{"formula": "(010)-oriented perovskite YGaO3 surface", "xc": "DFT-r2SCAN", "ionisation energy [eV]": 6.48}
{"formula": "Sr7Ru12O36(O2)2", "sg": "P1", "xc": "DFT-r2SCAN", "magnetization M [μB per atom]": 0.00}
{"formula": "CrSnSbO6", "sg": "P42nm, No. 102", "xc": "DFT-r2SCAN", "bulk modulus B_0 [GPa]": 217}
{"formula": "SrCa2O3", "sg": "Fddd, No. 70", "xc": "DFT-r2SCAN", "shear modulus G [GPa]": 72, "Young's modulus [GPa]": 175}
{"formula": "LiTl11Pa4F32", "sg": "Pm, No. 6", "xc": "PBE0", "magnetization M [μB per atom]": 0.00}
{"formula": "(0001)-oriented YCdGaGe surface", "sg": "P-3m1, No. 164", "xc": "DFT-r2SCAN", "work function φ [eV]": 3.86}
{"formula": "(010)-oriented Co3NiSi4 surface", "sg": "Pm, No. 6", "xc": "DFT-r2SCAN", "γ_surf [J/m²]": 2.15}
{"formula": "LuHf2B6", "sg": "R-3m, No. 166", "xc": "DFT-r2SCAN", "D_calc [g/cm^3]": 10.77, "E_compound − E_competing phases [meV atom⁻¹]": 6, "atomization energy per atom [eV/atom]": 7.00, "DOS at E_F [per eV per atom]": 0.16}
{"formula": "Zn3BN3", "sg": "P4/mmm, No. 123", "xc": "DFT-r2SCAN", "cell volume per atom [Å3/atom]": 10.4}
{"formula": "Rb3TlCu2Nb2O2Te6", "sg": "P21, No. 4", "xc": "DFT-r2SCAN", "cell volume per atom [Å3/atom]": 33.6}
{"formula": "ScTaCo2Sb2", "sg": "I-42d, No. 122", "case": "Fe dopant on a Co site", "xc": "the study of a defect (r2SCAN, against HSE06's band edges)", "formation energy of the defect with the Fermi level at mid-gap, under growth conditions that favour it [eV]": 0.72}
{"formula": "GeWO4", "sg": "Cmmm, No. 65", "xc": "r2SCAN+U", "computed E_g (direct) [eV]": 2.11}
{"formula": "Rb8WMo8Sb6TeO48", "sg": "P1", "xc": "HSEsol", "computed fundamental gap including spin–orbit effects [eV]": 2.45, "D_calc [g/cm^3]": 4.99}
{"formula": "Al2GeTe", "sg": "I-42d, No. 122", "xc": "a search for surface states (r2SCAN)", "remark": "may differ on a face or cut of like energy", "computed energy range of the band gap covered by surface states [eV]": 0.49, "computed in-gap extent of occupied surface states above the bulk VBM [eV]": 0.01, "computed energy depth to which empty surface states extend into the bandgap [eV]": 0.49}
{"formula": "(100)-oriented MgRuAl2 surface", "sg": "Fm-3m, No. 225", "xc": "DFT-r2SCAN", "remark": "on (100), next to Ru", "r2SCAN dissociative adsorption energy of H2 (adjacent fragments) [eV]": -0.38}
{"formula": "ZnAl2S4", "sg": "I-4", "xc": "DFT-r2SCAN", "energy separation to the next conduction band at the CBM [eV]": 0.11, "minimum energy spacing between the highest and second-highest valence bands near the band edge [eV]": 0.00, "hole effective mass in the lightest direction [m_e]": 1.89, "largest principal effective mass of holes [m_e]": 2.13, "abs(E_v↑ − E_v↓) [eV]": 0.00, "splitting between the top two valence bands at the VBM [eV]": 0.31}
{"formula": "(10-11)-oriented Zr2Cu2Zn15 surface", "sg": "R-3m, No. 166", "xc": "DFT-r2SCAN", "γ_surf [J/m²]": 1.35}
{"formula": "Nb4HSe8", "sg": "P63/mmc", "xc": "r2SCAN+rVV10", "magnetization M [μB per atom]": 0.00}
{"formula": "PbZrO4", "sg": "P2/c, No. 13", "case": "neutral O vacancy, O-rich chemical potentials", "xc": "DFT-r2SCAN", "energy of formation [eV]": 2.30}
{"formula": "Zr7Ni4Pd21", "sg": "P63/mmc, No. 194", "xc": "DFT-r2SCAN", "D_calc [g/cm^3]": 10.45, "E_compound − E_competing phases [meV atom⁻¹]": 56, "atomization energy per atom [eV/atom]": 5.20, "DOS at E_F [per eV per atom]": 0.17}
{"formula": "VWNi2B2", "sg": "Pmn21, No. 31", "xc": "DFT-r2SCAN", "shear modulus G [GPa]": 185, "Young's modulus [GPa]": 463}
{"formula": "KBiO3", "sg": "Fd-3m, No. 227", "xc": "DFT-HSE06", "computed E_g (direct) [eV]": 1.09, "computed fundamental gap including spin–orbit effects [eV]": 1.08, "measured": "KBiO3 (phase not stated): band gap 2.04 eV"}
{"formula": "(001)-oriented Mn2Ni4GaSn surface", "sg": "P4/mmm, No. 123", "xc": "DFT-r2SCAN", "γ_surf [J/m²]": 1.79}
{"formula": "W2Se3S", "sg": "Cmce", "xc": "DFT-r2SCAN", "cell volume per atom [Å3/atom]": 21.1}